| formula | system | method | remark | decadic logarithm of the reactive sticking coefficient at 300 °C in the absence of blocking by the layer |
|---|---|---|---|---|
| AlCl3* → AlCl2* + Cl* on F-precovered Al/Rh-terminated RhAl(110) (11.9 F/nm²) | slab cell with a surface area of 1.01 nm² | harmonic transition-state theory on RPBE//rev-vdW-DF2 | the surface itself rearranges; counts from the reactant's rearranged layer; may include a further rebuilding of the surface; any barrier to entering the layer is left out; may be too fast, as any rise to the separated fragments isn't counted | -7.8 |